At the Boltzmann transport at a constant relaxation time (r2SCAN's bands fitted to HSE06's, with spin-orbit coupling) level, Mg<sub>5</sub>CdS<sub>6</sub> [P31m] (temperature: 600, bands: hse06, doping: 21) shows a maximum p-type power factor at 600 K (τ = 10 fs) of 32.7 μW/(cm K²), a maximum p-type power factor along the best axis at 600 K (τ = 10 fs) of 33.9 μW/(cm K²) and a p-type power factor anisotropy at 600 K (best-axis peak over worst-axis value at the same doping) of 1.1.